At the PBEsol level, a neutral oxygen interstitial defect in Mo4 Ta1 [I4/mmm] (periodic cell with 25 atoms) (remark: doubtful: the cell isn't fully relaxed) shows a mean density of states in a window of roughly ±0.4 eV centred on EF of 0.534 states/eV per atom. According to PBEsol+DMFT, Ag1 S6 V3(11-20) [R-3] (5.5-Å-thick slab) has a largest long-lived d-shell local moment in the paramagnetic state of 0.409 μ_B and an instantaneous d-shell moment (maximum over sites) of 1.829 μ_B.